DFT results

## OCH3 adsorbate on the (101) surface of α-cristobalite SiO2 with a single silanol coverage of 4.9 per nm², 0.61 intact molecules per nm²
ωB97M-V//r2SCAN+rVV10 results
remark: the same calculation in r2SCAN+rVV10 missed its lab check
adsorption energy (negative if bound): -0.48 eV

## MoO2Cl2/hydroxylated m-HfO2(-111), OH density 2.3 nm⁻² terminal and 2.3 nm⁻² bridging, 0.76 intact molecules per nm²
RPBE-D3//r2SCAN+rVV10 results
remark: not checked against measurements
adsorption energy (negative if bound): -1.52 eV

## OH adsorbate on a bare β-Mo2N(001) slab, 0.69 intact molecules per nm²
RPBE results
remark: the same calculation in r2SCAN+rVV10 missed its lab check; the surface is metastable, as it has a lower form
adsorption energy (negative if bound): -3.55 eV

## NO adsorbed on bare AlN(10-10), coverage 1.08 per nm², intact
HSE06-D3//r2SCAN+rVV10 results
remark: not checked against measurements
adsorption energy (negative if bound): -1.55 eV

## Zr(NMe2)4 adsorbed on bare monoclinic ZrO2(-111), 0.75 intact molecules per nm²
rev-vdW-DF2//r2SCAN+rVV10 results
remark: not checked against measurements; at best metastable, as a reacted form is lower in r2SCAN+rVV10
adsorption energy (negative if bound): -3.07 eV

## SiMe3Cl adsorbed on bare β-Si3N4(0001), 0.67 intact molecules per nm²
r2SCAN+rVV10 results
remark: not checked against measurements; the surface is metastable, as it has a lower form; at best metastable, as a reacted form is lower in r2SCAN+rVV10
adsorption energy (negative if bound): -1.26 eV

## AlClI2 adsorbed on the Al-terminated Al3Ta(110) surface
rev-vdW-DF2 results
remark: this method missed its lab check
adsorption energy (negative if bound): -2.58 eV
formation energy (against Al(s), HCl(g), HI(g) and H2(g)): -5.38 eV

## adsorbed CO2 on Ru(0001) with preadsorbed O at 9.8 atoms/nm², supercell area of 1.02 nm²
optB88-vdW//rev-vdW-DF2 results
remark: the same calculation in rev-vdW-DF2 missed its lab check on clean surfaces
adsorption energy (negative if bound): -0.28 eV

## HCN adsorbed on Ir(111)
RPBE//rev-vdW-DF2 results
remark: the same calculation in rev-vdW-DF2 missed its lab check
adsorption energy (negative if bound): -0.67 eV
formation energy (against CH4(g), NH3(g) and H2(g)): 2.53 eV

## GaMe3 adsorbed on bare RuAl(110), coverage 1.00 per nm², intact
r2SCAN+rVV10 results
remark: this method missed its lab check; at best metastable, as a reacted form is lower in r2SCAN+rVV10
adsorption energy (negative if bound): -1.80 eV

## aniline adsorbed on bare bixbyite Y2O3(111), 0.52 intact molecules per nm²
RPBE-D3//r2SCAN+rVV10 results
adsorption energy (negative if bound): -1.51 eV

## In(acac)3 adsorbed on bare bixbyite In2O3(111), 0.56 intact molecules per nm²
RPBE-D3//r2SCAN+rVV10 results
remark: not checked against measurements; partly dissociated, with a bond stretched by over 18%
adsorption energy (negative if bound): -2.30 eV